Simulation summary

fluorite-type MgF2 (No. 225)
functional: r2SCAN+U
density: 3.47 g/cm³
experiment: MgF2 (P42/mnm): density = 3.18 g/cm³ (Irtran 1)

tetragonal YNiTe4 (No. 129)
functional: r2SCAN+rVV10
density: 6.43 g/cm³
energy above competing phases: 108 meV/atom
cohesive energy: 3.93 eV/atom
states at Fermi level: 0.33 per eV per atom

monoclinic AgNO3·H2O (No. 5)
functional: DFT (r2SCAN)
density: 3.22 g/cm³
energy above competing phases: 35 meV/atom
cohesive energy: 3.51 eV/atom

CuAlCl4 (P-42c)
functional: DFT (r2SCAN)
density: 2.61 g/cm³
energy above competing phases: -9 meV/atom
cohesive energy: 3.51 eV/atom